{"formula": "trigonal NbWC", "sg": "No. 156", "xc": "PBE", "formation energy [eV/atom]": -0.3}
{"formula": "rhombohedral Zn₇S₄Se₃", "sg": "No. 160", "xc": "PBEsol+D3(BJ)", "remark": "doubtful: it includes the strain energy of another functional's geometry", "formation energy [eV/atom]": -0.7}
{"formula": "tetragonal BaCo₂B₂O₆", "sg": "No. 140", "xc": "PBE+U", "formation energy [eV/atom]": -2.4}
{"formula": "HfSnS4", "sg": "P21/c", "xc": "PBE", "formation energy [eV/atom]": -0.8}